Calculated properties

At the OFR2 level, InGeSb (P63mc, no. 186) (at the lattice parameters of InSnSb) shows a DOS within ~0.2 eV of E_F of 0.371 states/eV per atom.
At the PBEsol level, YZr2Rh3 (P4/mmm, no. 123) (remark: doubtful) shows a DOS within ~0.2 eV of E_F of 0.848 states/eV per atom.
At the optB88-vdW level, alpha-Sr2VO4 (I4/mmm, no. 139) shows a DOS within ~0.2 eV of E_F of 0.317 states/eV per atom, an electron spin polarization in an energy window around E_F of 83.20 % and a max. atomic spin moment m_s of 0.728 μ_B.
At the LDA level, AgRh4Ti5 (P4/mmm, no. 123) shows a DOS within ~0.2 eV of E_F of 1.212 states/eV per atom.
At the LAK level, Sb3AlN3P (P3m1, no. 156) (at the lattice parameters of In3AlN3P) shows a DOS within ~0.2 eV of E_F of 0.315 states/eV per atom.
At the HSE06 level, TaCu2In (Fm-3m) (on the lattice of TaOs2In) shows a DOS within ~0.2 eV of E_F of 0.377 states/eV per atom and a Fermi velocity averaged over the Fermi surface of 4.671 10⁵ m/s.
At the MS2 level, PbH4 (C2/c, no. 15) (at 8 GPa) shows a DOS within ~0.2 eV of E_F of 0.059 states/eV per atom.
At the PBEsol+SOC level, SnSi3C2Ge2 (Pmm2, no. 25) shows a DOS within ~0.2 eV of E_F of 0.297 states/eV per atom.
At the PBEsol+SOC level, Ti2Te3 (R-3m) shows a DOS within ~0.2 eV of E_F of 1.049 states/eV per atom, a max. atomic spin moment m_s of 0.700 μ_B and a magnitude of the largest atomic orbital magnetic moment of 0.009 μ_B.
At the mBEEF level, Ba2CoAgC (P4/mmm, no. 123) (at 6 GPa) shows a DOS within ~0.2 eV of E_F of 0.526 states/eV per atom.
At the optB88-vdW level, NbGe2 (I4/mmm, no. 139) shows a DOS within ~0.2 eV of E_F of 0.344 states/eV per atom, a Fermi velocity averaged over the Fermi surface of 6.543 10⁵ m/s, a polycrystalline shear modulus in the Voigt-Reuss-Hill approximation of 98.74 GPa, an E_VRH of 233.6 GPa, an elastic constant C11 of 200.1 GPa and an elastic constant C12 of 101.3 GPa.
According to r²SCAN, Mg2ScSn (P4/mmm) (at 6 GPa) has a DOS within ~0.2 eV of E_F of 0.333 states/eV per atom and a Fermi velocity averaged over the Fermi surface of 6.934 10⁵ m/s.
According to LDA, Sr2FeO3 (Immm, no. 71) has a DOS within ~0.2 eV of E_F of 0.545 states/eV per atom, an electron spin polarization in an energy window around E_F of -81.54 % and a max. atomic spin moment m_s of 2.362 μ_B. Measurements on Sr2FeO3 (phase not stated) find an ordered moment of 3.1 μB (for Fe).
At the HSE06 level, ZrPdAuSn (F-43m, no. 216) shows a DOS within ~0.2 eV of E_F of 0.301 states/eV per atom, a Fermi velocity averaged over the Fermi surface of 7.995 10⁵ m/s, a polycrystalline shear modulus in the Voigt-Reuss-Hill approximation of 19.41 GPa, an E_VRH of 55.72 GPa, an elastic constant C11 of 145.2 GPa and an elastic constant C12 of 142.2 GPa.
According to LDA (VWN), SrLa3Zn2 (P4/mmm, no. 123) has a DOS within ~0.2 eV of E_F of 1.315 states/eV per atom.
At the WC level, MgNiCuZn (F-43m, no. 216) (at 2.5 GPa) shows a DOS within ~0.2 eV of E_F of 0.405 states/eV per atom and a Fermi velocity averaged over the Fermi surface of 8.026 10⁵ m/s.